First-principles data

hexagonal magnesium diboride, sheared by +3% between the [1-100] and [11-20] axes; CHGNet 0.3.0 (machine-learned potential); lowest zone-center optical phonon frequency (negative if imaginary) 144.2 cm⁻¹
hexagonal diamond elemental silicon, under uniaxial strain of +1% in the [0001] direction, other dimensions fixed; WC; lowest zone-center optical phonon frequency (negative if imaginary) 96.82 cm⁻¹
O1-nickel(IV) oxide (P-3m1), -0.8% strain applied along the [1-100] axis; rVV10 (remark: doubtful: it relaxed to a cell whose proportions differ from the given one's by over 8%); lowest zone-center optical phonon frequency (negative if imaginary) 470.2 cm⁻¹
trigonal TlCdRhCl₆ (P312), (10-10) in-plane biaxial strain of -0.5%; DFT (PBEsol); lowest zone-center optical phonon frequency (negative if imaginary) 28.44 cm⁻¹
tetragonal SrRhGa (P4/nmm), (001) in-plane biaxial strain of +0.75%; r2SCAN meta-GGA; lowest zone-center optical phonon frequency (negative if imaginary) 92.98 cm⁻¹
rhombohedral NaAgBr₆ (R-3); PET-MAD-S 1.6 (machine-learned potential); lowest zone-center optical phonon frequency (negative if imaginary) 26.94 cm⁻¹
In3Al3Sb2As4 (P3m1), -3% biaxial strain in the (11-20) plane; DFT (PBEsol); lowest zone-center optical phonon frequency (negative if imaginary) 26.68 cm⁻¹
triclinic AlIn₃P₂AsSb (P1), +2% strain applied along the [010] axis; MACE-MPA-0+D3(BJ) (machine-learned potential); lowest zone-center optical phonon frequency (negative if imaginary) 59.50 cm⁻¹
hexagonal cadmium(II) telluride, +0.5% strain applied along the [0001] axis; r2SCAN meta-GGA; lowest zone-center optical phonon frequency (negative if imaginary) 28.65 cm⁻¹
BaAs3 (C2/m), -0.8% biaxial strain in the (001) plane; DFT (PBEsol); lowest zone-center optical phonon frequency (negative if imaginary) 41.06 cm⁻¹
tetragonal Co₂WSi₃ (P-4m2); DFT (PBEsol); lowest zone-center optical phonon frequency (negative if imaginary) 193.6 cm⁻¹
monoclinic HfTiWSi₆ (P2); PET-OMAD-S (machine-learned potential); lowest zone-center optical phonon frequency (negative if imaginary) 113.6 cm⁻¹
AgGaGeS4 (I-4); DFT-LDA; lowest zone-center optical phonon frequency (negative if imaginary) 67.01 cm⁻¹
In2Ga2PSb3 (Cm), at 6 GPa; SevenNet-l3i5 (machine-learned potential); lowest zone-center optical phonon frequency (negative if imaginary) 32.82 cm⁻¹
tetragonal Sc₂RuMg (P4/mmm), at p = 1.5 GPa; AM05; lowest zone-center optical phonon frequency (negative if imaginary) 141.0 cm⁻¹
tetragonal MgCu₂O₄ (I4₁/a); DFT (PBEsol); lowest zone-center optical phonon frequency (negative if imaginary) 137.1 cm⁻¹; lattice thermal conductivity (κxx + κyy + κzz)/3 at 300 K 6.459 W/(m K); phonon thermal conductivity κph in the plane normal to c at 300 K 6.606 W/(m K); κL along the c axis at 300 K 6.163 W/(m K); isotropic average of the lattice thermal conductivity tensor at 300 K in the absence of isotopic disorder 6.516 W/(m K)
triclinic CaB₂ZrS₃O₃ (P1); DFT (PBEsol); lowest zone-center optical phonon frequency (negative if imaginary) 93.56 cm⁻¹; relative permittivity εr (electronic contribution, averaged over directions) 5.478; zero-frequency electronic refractive index (directional average) 2.340
rhombohedral Al₅PAs₂Sb₂ (R3m); r2SCAN meta-GGA; lowest zone-center optical phonon frequency (negative if imaginary) 43.92 cm⁻¹; lattice thermal conductivity (κxx + κyy + κzz)/3 at 300 K 33.31 W/(m K); phonon thermal conductivity κph in the plane normal to c at 300 K 39.49 W/(m K); isotropic average of the lattice thermal conductivity tensor at 300 K in the absence of isotopic disorder 33.79 W/(m K)
trigonal Mg₂Pd₃Sb (P-3m1), (0001) in-plane biaxial strain of -1.2%; PET-MAD-S 1.6 (machine-learned potential); lowest zone-center optical phonon frequency (negative if imaginary) 79.61 cm⁻¹
rhombohedral Li₄AgI₅ (R3m); r2SCAN meta-GGA; lowest zone-center optical phonon frequency (negative if imaginary) 15.92 cm⁻¹; relative permittivity εr (electronic contribution, averaged over directions) 3.304; zero-frequency electronic refractive index (directional average) 1.818; optical anisotropy Δn (ne − no) -0.016
tetragonal HfTiZnGa (I-4m2); PET-MAD-S 1.6 (machine-learned potential); lowest zone-center optical phonon frequency (negative if imaginary) 142.6 cm⁻¹
orthorhombic CoBiS (Pmn2₁), (010) in-plane biaxial strain of +0.75%; SevenNet-l3i5 (machine-learned potential); lowest zone-center optical phonon frequency (negative if imaginary) 60.13 cm⁻¹
rhombohedral Ag₂Ni₃As (R-3m); DFT (PBEsol); lowest zone-center optical phonon frequency (negative if imaginary) 83.35 cm⁻¹; ab-plane electron-phonon resistivity at 300 K 25.23 μΩ-cm; c-axis resistivity due to electron-phonon scattering at 300 K 22.25 μΩ-cm; electron-phonon coupling parameter 0.288; electronic mean free path ℓ at 300 K 5.759 nm
orthorhombic CsRbNa₂Ti₂O₆ (Amm2), under uniaxial strain of +3.6% in the [100] direction, other dimensions fixed; r2SCAN meta-GGA; lowest zone-center optical phonon frequency (negative if imaginary) 45.31 cm⁻¹; relative permittivity εr (electronic contribution, averaged over directions) 3.292; zero-frequency electronic refractive index (directional average) 1.814
tetragonal YAg₃P (P4mm); DFT (PBEsol); lowest zone-center optical phonon frequency (negative if imaginary) 93.09 cm⁻¹
tetragonal ZrW₂Si₂ (P4/mbm); DFT (PBEsol); lowest zone-center optical phonon frequency (negative if imaginary) 33.10 cm⁻¹
monoclinic AgAlSe₂O₈ (C2/m); DFT (PBEsol); lowest zone-center optical phonon frequency (negative if imaginary) 34.54 cm⁻¹; relative permittivity εr (electronic contribution, averaged over directions) 3.445; zero-frequency electronic refractive index (directional average) 1.856
AuIn (P63/mmc); r2SCAN meta-GGA; lowest zone-center optical phonon frequency (negative if imaginary) 55.36 cm⁻¹
rhombohedral BaSrCuGa (R3m); PET-MAD-S 1.6 (machine-learned potential); lowest zone-center optical phonon frequency (negative if imaginary) 60.01 cm⁻¹
tetragonal Ta₃VCr₈ (P-4m2); DFT (PBEsol); lowest zone-center optical phonon frequency (negative if imaginary) 110.0 cm⁻¹
KAuC2 (P42/mmc); DFT (PBEsol); lowest zone-center optical phonon frequency (negative if imaginary) 25.18 cm⁻¹
orthorhombic K₂GeClBr₃ (Immm); r2SCAN meta-GGA; lowest zone-center optical phonon frequency (negative if imaginary) -104.8 cm⁻¹